Task: estimate the rev-vdW-DF2 result for atomic chlorine adsorbed on molybdenum (110) with chlorine preadsorbed at 5.3 atoms/nm² (lateral cell area: 1.12 nm²) (remark: the layer rearranges into a higher form than its reference, and a lower one may exist).
Answer: shortest bond from adsorbate Cl to surface Mo 2.45 Å

Q: What does rev-vdW-DF2 give for Mo/N-terminated β-Mo2N(001) with adsorbed CH3Cl?
A: The shortest bond from adsorbate Cl to surface Mo is 2.55 Å, the C-H bond length within the adsorbate is 1.09 Å and the C-Cl bond length within the adsorbate is 1.83 Å.